DFT (LDA) run on coherent, periodic (111) multilayer of perovskite-phase BaTiO₃ and BaSnO₃, alternating 2 and 2 cation layers, zero stress, space group R3̄m, pseudocubic axes with a ≤ b ≤ c (remark: the same calculation in r2SCAN+rVV10 missed its lab check) finished: soft TO mode frequency for E ∥ a = 89 1/cm, polar soft-mode frequency ω_SM along b = 89 1/cm, soft TO mode frequency for E ∥ c = 89 1/cm, soft-mode fraction of the ionic dielectric tensor component ε_ion,aa = 0.30, fraction of the b-axis ionic permittivity due to the soft mode = 0.30, fraction of the c-axis ionic permittivity due to the soft mode = 0.30
DFT-PBEsol run on RP-type layered perovskite Ca₄Zr₃O₁₀, (001) film at +2% biaxial strain, space group Pc, the ideal Ruddlesden-Popper cell's axes a ≤ b (remark: the same calculation in r2SCAN+rVV10 missed its lab check; the Ruddlesden-Popper cell can't hold tilts that may lower it; the cell is polar, so this may be a frozen ferroelectric's response; r2SCAN+rVV10 missed a lab check of how strain shifts anatase's soft mode) finished: soft TO mode frequency for E ∥ a = 197 1/cm, polar soft-mode frequency ω_SM along b = 197 1/cm, soft TO mode frequency for E ∥ c = 76 1/cm, soft-mode fraction of the ionic dielectric tensor component ε_ion,aa = 0.08, fraction of the b-axis ionic permittivity due to the soft mode = 0.08, fraction of the c-axis ionic permittivity due to the soft mode = 0.11
DFT-PBEsol run on TiO₂ in the rutile structure with Ti partially replaced by Y and P (1 and 1, respectively, in 16 formula units), minimum-energy configuration among those examined, no residual stress, sp. gr. P1, rutile parent-cell axes (a ≤ b) (remark: the same calculation in r2SCAN+rVV10 missed its lab check; the rutile cell can't hold a distortion that may lower it; the cell is polar, so this may be a frozen ferroelectric's response; undoped rutile TiO2 comes out much too soft) finished: soft TO mode frequency for E ∥ a = 56 1/cm, polar soft-mode frequency ω_SM along b = 50 1/cm, soft TO mode frequency for E ∥ c = 50 1/cm, soft-mode fraction of the ionic dielectric tensor component ε_ion,aa = 0.47, fraction of the b-axis ionic permittivity due to the soft mode = 0.11, fraction of the c-axis ionic permittivity due to the soft mode = 0.67
DFT (LDA) run on Ruddlesden-Popper Sr₄Ti₃O₁₀ with 2 Sr replaced by Ca per 2 formula units, lowest arrangement found, stress-free, space group Pc, the ideal Ruddlesden-Popper cell's axes a ≤ b (remark: the same calculation in r2SCAN+rVV10 missed its lab check; the Ruddlesden-Popper cell can't hold tilts that may lower it; the cell is polar, so this may be a frozen ferroelectric's response) finished: soft TO mode frequency for E ∥ a = 136 1/cm, polar soft-mode frequency ω_SM along b = 136 1/cm, soft TO mode frequency for E ∥ c = 263 1/cm, soft-mode fraction of the ionic dielectric tensor component ε_ion,aa = 0.12, fraction of the b-axis ionic permittivity due to the soft mode = 0.12, fraction of the c-axis ionic permittivity due to the soft mode = 0.14